DFT results

1. O8 Si3 W1 in C222: rev-vdW-DF2 DOS within ~0.4 eV of E<sub>F</sub> 0.474 states/eV per atom
2. Au1 Cu1 Sr2 in P2<sub>1</sub>/m, substitutional La on the Sr site (next to 3 Au and 4 Cu), 1 out of 16: WC DOS within ~0.4 eV of E<sub>F</sub> 0.542 states/eV per atom
3. Mg1 Ni2 P2 in I4/mmm, substitutional Co on the Ni site, 1 out of 10: GGA-PBEsol DOS within ~0.4 eV of E<sub>F</sub> 0.453 states/eV per atom
4. Ir3 Ru2 Zn1 in P4/mmm, substitutional Mn on the Ru site, dopant: Mn, 25%: mBEEF DOS within ~0.4 eV of E<sub>F</sub> 0.758 states/eV per atom, spin polarisation near the Fermi level 15.52 %, net spin magnetic moment per cell 1.859 Bohr magnetons, maximum spin magnetic moment on a single atom 3.070 Bohr magnetons
5. In1 Sn1 Zr2 in P4/mmm, substitutional Tl on the In site, 1 out of 8: HSE06 DOS within ~0.4 eV of E<sub>F</sub> 0.420 states/eV per atom
6. Ca1 Ge1 In1 in P6<sub>3</sub>/mmc, neutral Ca-on-In antisite defect, 36-site supercell: HSE06 DOS within ~0.4 eV of E<sub>F</sub> 0.117 states/eV per atom
7. As3 In1 Pd4 Sr2 in C222, substitutional Pt on the Pd site (site 1 of 3), 1 out of 12: HSE06 DOS within ~0.4 eV of E<sub>F</sub> 0.429 states/eV per atom
8. Ca1 Co1 Ga4 in Pmma: GGA-PBEsol DOS within ~0.4 eV of E<sub>F</sub> 0.340 states/eV per atom
9. Fe1 Ir3 in Pm-3m: r²SCAN DOS within ~0.4 eV of E<sub>F</sub> 0.864 states/eV per atom, spin polarisation near the Fermi level 24.09 %
10. La2YPt2 in P4/mbm: vdW-DF-C09 DOS within ~0.4 eV of E<sub>F</sub> 0.961 states/eV per atom
11. Au2 Ga1 Ti1 in P4/mmm, neutral Ga-on-Au antisite defect, 32-site supercell: r²SCAN DOS within ~0.4 eV of E<sub>F</sub> 0.500 states/eV per atom, spin polarisation near the Fermi level 13.23 %, net spin magnetic moment per cell 7.579 Bohr magnetons, maximum spin magnetic moment on a single atom 0.756 Bohr magnetons
12. Sr3YZn4 in P4/mmm, neutral Zn vacancy (5-fold site), 32-atom cell: GGA-PBEsol DOS within ~0.4 eV of E<sub>F</sub> 0.729 states/eV per atom
13. BaNbP2O8 in P-3m1: r2SCAN+SOC DOS within ~0.4 eV of E<sub>F</sub> 0.386 states/eV per atom
14. Ca4 Mg1 in I4/m, neutral Mg-on-Ca antisite defect, 25-site supercell: SG4 DOS within ~0.4 eV of E<sub>F</sub> 1.110 states/eV per atom
15. SrZnSi in P63/mmc, neutral C interstitial, 24-atom cell: AM05 (remark: doubtful: the average over energy may be far from the value at the Fermi level itself, and can even change the other way) DOS within ~0.4 eV of E<sub>F</sub> 0.292 states/eV per atom
16. Ba2MgAg2 in P4/mbm, Li substituting for Mg, 1 in 6: LDA DOS within ~0.4 eV of E<sub>F</sub> 0.669 states/eV per atom
17. Ag9 Au1 Sn4 in P1, long dopant–dopant distance: vdW-DF-cx DOS within ~0.4 eV of E<sub>F</sub> 0.315 states/eV per atom
18. Ti2CrCo in P4/mmm, neutral Ti-on-Co antisite, 32-atom cell: r²SCAN DOS within ~0.4 eV of E<sub>F</sub> 0.946 states/eV per atom
19. Sc6 Se5 Zn1 in C2/m: r²SCAN DOS within ~0.4 eV of E<sub>F</sub> 0.404 states/eV per atom
20. Ge1 Ru2 Sn1 in P4/mmm: GGA-PBEsol DOS within ~0.4 eV of E<sub>F</sub> 0.325 states/eV per atom
21. Ca2 Pd1 Pt1 Sn4 in Amm2, neutral Pt-site vacancy, 32-site supercell: r²SCAN DOS within ~0.4 eV of E<sub>F</sub> 0.344 states/eV per atom
22. Ge2 Sn1 Te4 in P-1: HSE06 DOS within ~0.4 eV of E<sub>F</sub> 0.316 states/eV per atom
23. Al1 Pt3 in I4/mcm, substitutional Mg on the Al site, dopant: Mg, 25%: GGA-PBEsol DOS within ~0.4 eV of E<sub>F</sub> 0.623 states/eV per atom
24. cubic Laves phase TiCr<sub>2</sub>, substitutional Y on the Cr site, 1 out of 16: r²SCAN DOS within ~0.4 eV of E<sub>F</sub> 0.769 states/eV per atom